aluminum nitride, O at the N position neighboring Hf at the Al position, charge -1, spin 1/2, about Cs symmetry, nucleus: Al with 4 N at 1.86 to 1.90 Å, 3.32 Å from the atom with the most spin, mean of 2 alike
functional: HSE06
remark: the sign means little, as η is near 1
quadrupole coupling eQVzz/h of ²⁷Al: -1.87 MHz
field-gradient asymmetry η: 0.97

alpha-Al2O3 [R-3c], Pt on Al's site, charge 0, spin 1/2, about C1 symmetry, nucleus: Al with 6 O at 1.84 to 1.99 Å, 2.81 Å from the atom with the most spin
functional: r2SCAN on HSE06 geometries
quadrupole coupling eQVzz/h of ²⁷Al: 1.66 MHz
net spin on the atom (in its Voronoi cell): -0.002 electrons